First-principles data

crystal; space group; system; method; remark; n at 589 nm
Mg2MoSe5; Cmcm; at 15 GPa; DFT (PBEsol); doubtful; 2.628